hydroxylated monoclinic HfO$_2$(-111) surface (2.3 terminal OH/nm², 2.3 bridging OH/nm²), C atom (in C5CrO5; bonded to O and Cr; C-O 1.15 Å, C-Cr 1.84 Å) of the adsorbed product of the step Cr(CO)6 → Cr(CO)5* + CO, coverage 0.76 per nm² / HSE06 ΔSCF on r2SCAN+rVV10 geometries (remark: its lab check passed, but had no case like this; the product may have lower forms; less sure, as electrons probably drifted into a level that the hole pulls down) / core-level C 1s binding energy (from the vacuum level of the adsorbate-free surface, calibrated to one measured line): 292.21 eV
β-Si$_3$N$_4$ (0001) surface without adsorbates, C atom (in C11H22HfN3; bonded to 3 H and N; one of 6 alike) of reacted HfCp(NMe2)3 (split into C11H22HfN3 (on N and Si) and H (on N)), coverage 0.67 per nm² / r2SCAN ΔSCF on r2SCAN+rVV10 geometries (remark: its lab check passed, but had no case like this; the surface is metastable, as it has a lower form; other products may be lower) / core-level C 1s binding energy (from the vacuum level of the adsorbate-free surface, calibrated to one measured line): 290.96 eV
bare Mo(110) slab, C atom (bonded to 3 H and C; one of 8 alike) of intact adsorbed Hf(NEt2)4, coverage 0.65 per nm² / PBEsol ΔSCF on r2SCAN+rVV10 geometries (remark: its lab check passed, but had no case like this) / core-level C 1s binding energy (from the Fermi level, calibrated to one measured line): 284.90 eV
dried a-SiO$_2$ with strained, exposed Si atoms and 1.4 free OH groups per nm², C atom (bonded to 3 H and O; C-O 1.48 Å) of intact adsorbed SiPh(OMe)3, coverage 0.69 per nm² / HSE06 ΔSCF on r2SCAN+rVV10 geometries (remark: its lab check passed, but had no case like this; one small patch, and a learned potential made the glass; the surface is metastable, as it has a lower form; at best metastable, as a reacted form is lower) / core-level C 1s binding energy (from the vacuum level of the adsorbate-free surface, calibrated to one measured line): 293.06 eV